1. hexagonal hafnium diboride (HfB2) (P6/mmm), magnesium interstitial (Mg_i): optB86b-vdW on r²SCAN geometries (remark: not checked against measurements; may not be converged with the cell's size; it pushes an atom of B off its site) solution energy (against bulk Mg) 11.00 eV
2. hexagonal titanium (Ti) (P63/mmc), sodium substitutional (Na_Ti): PBEsol on r²SCAN geometries (remark: not checked against measurements) solution energy (against bulk Na) 2.42 eV
3. HfN (Fm-3m), Pd on Hf's site: optB86b-vdW on r²SCAN geometries (remark: not checked against measurements) solution energy (against bulk Pd and bulk Hf) 3.93 eV
4. tetragonal copper dialuminide (CuAl2) (I4/mcm), scandium-for-copper substitution (Sc_Cu): PBEsol on r²SCAN geometries (remark: not checked against measurements) solution energy (against bulk Sc and bulk Cu) 1.57 eV
5. cubic cobalt disilicide (CoSi2) (Fm-3m), yttrium-for-silicon substitution (Y_Si): optB86b-vdW on r²SCAN geometries (remark: not checked against measurements) solution energy (against bulk Y and bulk Si) 1.74 eV
6. cubic trinickel silicide (Ni3Si) (Pm-3m), I trapped at a vacancy of Si, I next to 12 Ni, including the vacancy's formation, I taken from HI with release of H2, removed Si referred to the pure element: RPBE on rescaled r²SCAN geometries (remark: not checked against measurements) solution energy (without zero-point energy) 4.58 eV, solution energy (with zero-point energy from r2SCAN) 4.60 eV
7. hexagonal Ti2AlC (P63/mmc), gold interstitial (Au_i): optB86b-vdW on r²SCAN geometries (remark: not checked against measurements) solution energy (against bulk Au) 0.19 eV
8. tetragonal niobium trialuminide (NbAl3) (I4/mmm), zirconium-for-niobium substitution (Zr_Nb), rich limits set by the pure elements or spontaneous vacancies, ignoring other compounds: PBEsol on r²SCAN geometries (remark: not checked against measurements) solution energy (Nb-rich, Zr from bulk Zr) -0.04 eV, solution energy (Al-rich, Zr from bulk Zr) -1.73 eV
9. cubic cobalt monosilicide (CoSi) (P213), iodine interstitial (I_i), most stable site, I takes a site of Si and pushes that atom out, I next to 6 Co and 7 Si, one Si atom moved from its own site to a site of Co, host Co displaced off the lattice sites, I taken from HI with release of H2: PBEsol on rescaled r²SCAN geometries (remark: not checked against measurements; the small cell strains the interstitial, raising its energy) solution energy (without zero-point energy) 11.20 eV, solution energy (with zero-point energy from r2SCAN) 11.23 eV
10. hexagonal tantalum disilicide (TaSi2) (P6222), Cl trapped at a vacancy of Si, Cl next to 5 Ta and 7 Si, including the vacancy's formation, Cl taken from Cl2 gas, removed Si referred to the pure element: r²SCAN+rVV10 on rescaled r²SCAN geometries (remark: not checked against measurements) solution energy (without zero-point energy) 2.73 eV, solution energy (with zero-point energy from r2SCAN) 2.75 eV
11. orthorhombic iridium monosilicide (IrSi) (Pnma), Br trapped at a vacancy of Ir, Br next to 6 Si and 1 Ir, including the vacancy's formation, Br taken from Br2 gas, removed Ir referred to the pure element: r²SCAN+rVV10 on rescaled r²SCAN geometries (remark: not checked against measurements) solution energy (without zero-point energy) 4.14 eV, solution energy (with zero-point energy from r2SCAN) 4.17 eV
12. hexagonal molybdenum monocarbide (MoC) (P-6m2), vanadium-for-molybdenum substitution: r2SCAN meta-GGA (remark: not checked against measurements) solution energy (against bulk V and bulk Mo) 0.04 eV
13. interstitial Y in amorphous TaB2, relaxed from the largest voids, mean over sites: PBEsol on r²SCAN geometries (remark: not checked against measurements; a learned potential made the glass) solution energy (against bulk Y) 0.59 eV
14. cubic RuTi (Pm-3m), niobium-for-ruthenium substitution (Nb_Ru), rich limits set by the pure elements or spontaneous vacancies, ignoring other compounds: optB86b-vdW on r²SCAN geometries (remark: not checked against measurements) solution energy (Ru-rich, Nb from bulk Nb) 1.46 eV, solution energy (Ti-rich, Nb from bulk Nb) -0.07 eV
15. interstitial W in borosilicate glass at 4 B : 15 Si, charge +1, Fermi level at mid-gap, mean over cells' lowest sites: r²SCAN+rVV10 on r²SCAN geometries (remark: not checked against measurements; the glass is a bond-switching model) solution energy (against bulk W) 5.82 eV, solution energy (against a free W atom) -2.53 eV
16. hexagonal titanium diboride (TiB2) (P6/mmm), N trapped at a vacancy of Ti, N next to 2 B, including the vacancy's formation, N taken from NH3 with release of H2, removed Ti referred to the pure element: r²SCAN+rVV10 on rescaled r²SCAN geometries (remark: not checked against measurements) solution energy (without zero-point energy) 8.97 eV, solution energy (with zero-point energy from r2SCAN) 8.54 eV
17. hexagonal tungsten carbide (WC) (P-6m2), tantalum-for-tungsten substitution (Ta_W): optB86b-vdW on r²SCAN geometries (remark: not checked against measurements) solution energy (against bulk Ta and bulk W) -0.16 eV
18. tetragonal iridium oxide (IrO2) (P42/mnm), vanadium interstitial: optB86b-vdW on r²SCAN geometries (remark: not checked against measurements) solution energy (against bulk V) -0.08 eV
19. interstitial Ta in amorphous Si3N4, charge +3, Fermi level at mid-gap, mean over cells' lowest sites: HSE06 on r²SCAN geometries (remark: not checked against measurements; a learned potential made the glass; the guest binds to a flaw of the glass in some cells) solution energy (against a free Ta atom) -4.86 eV
20. interstitial In in amorphous Y2O3, charge +3, Fermi level at mid-gap, mean over cells' lowest sites: PBEsol on r²SCAN geometries (remark: not checked against measurements; a learned potential made the glass) solution energy (against bulk In) 0.31 eV, solution energy (against a free In atom) -2.41 eV
21. a-GeO2, one HF molecule, at one cell's lowest site, centred 2.43 Å from the nearest atom of the undisturbed glass, closest contact H to O 1.50 Å: r²SCAN+rVV10 (remark: not checked against measurements; a learned potential made the glass) solution energy (from the free gas, negative if bound) -0.70 eV, zero-point correction to the solution energy 0.08 eV
22. hexagonal titanium silicon carbide (Ti3SiC2) (P63/mmc), manganese interstitial (Mn_i): optB86b-vdW on r²SCAN geometries (remark: not checked against measurements) solution energy (against bulk Mn) 1.37 eV
23. cubic niobium carbide (NbC) (Fm-3m), tin-for-carbon substitution (Sn_C), rich limits set by the pure elements or spontaneous vacancies, ignoring other compounds: optB86b-vdW on r²SCAN geometries (remark: not checked against measurements) solution energy (Nb-rich, Sn from bulk Sn) 6.97 eV, solution energy (C-rich, Sn from bulk Sn) 7.10 eV
24. orthorhombic zirconium disilicide (ZrSi2) (Cmcm), P trapped at a vacancy of Si, the lowest of the inequivalent Si sites, P next to 2 Si and 6 Zr, including the vacancy's formation, P taken from PH3 with release of H2, removed Si referred to the pure element: RPBE on rescaled r²SCAN geometries (remark: not checked against measurements) solution energy (without zero-point energy) 0.17 eV, solution energy (with zero-point energy from r2SCAN) -0.01 eV
25. hexagonal niobium nitride (NbN) (P-6m2), palladium-for-nitrogen substitution (Pd_N), rich limits set by the pure elements or spontaneous vacancies, ignoring other compounds: PBEsol on r²SCAN geometries (remark: not checked against measurements) solution energy (Nb-rich, Pd from bulk Pd) 6.63 eV, solution energy (N-rich, Pd from bulk Pd) 9.29 eV
26. interstitial Rh in amorphous Ta2O5, charge -1, Fermi level at mid-gap, mean over cells' lowest sites: PBEsol on r²SCAN geometries (remark: not checked against measurements; a learned potential made the glass) solution energy (against bulk Rh) 3.08 eV, solution energy (against a free Rh atom) -3.59 eV
27. hexagonal zirconium diboride (ZrB2) (P6/mmm), zinc-for-zirconium substitution (Zn_Zr): RPBE on r²SCAN geometries (remark: not checked against measurements; may not be converged with the cell's size) solution energy (against bulk Zn and bulk Zr) 4.47 eV
28. VN (P-6m2), Pd on V's site, rich limits set by the pure elements or spontaneous vacancies, ignoring other compounds: PBEsol on r²SCAN geometries (remark: not checked against measurements) solution energy (V-rich, Pd from bulk Pd) 5.40 eV, solution energy (N-rich, Pd from bulk Pd) 2.64 eV
29. cubic hafnium carbide (HfC) (Fm-3m), rhodium-for-hafnium substitution (Rh_Hf), rich limits set by the pure elements or spontaneous vacancies, ignoring other compounds: optB86b-vdW on r²SCAN geometries (remark: not checked against measurements) solution energy (Hf-rich, Rh from bulk Rh) 3.77 eV, solution energy (C-rich, Rh from bulk Rh) 2.35 eV
30. ZrC (Fm-3m), interstitial Na: PBEsol on r²SCAN geometries (remark: not checked against measurements) solution energy (against bulk Na) 7.44 eV
31. trigonal ditungsten carbide (W2C) (P-31m), manganese-for-tungsten substitution (Mn_W): optB86b-vdW on r²SCAN geometries (remark: not checked against measurements) solution energy (against bulk Mn and bulk W) 0.12 eV
32. interstitial Rh in amorphous Sc2O3, charge +1, Fermi level at mid-gap, mean over cells' lowest sites: r²SCAN+rVV10 on r²SCAN geometries (remark: not checked against measurements; a learned potential made the glass; the glass settled further in some cells) solution energy (against bulk Rh) 1.82 eV, solution energy (against a free Rh atom) -3.97 eV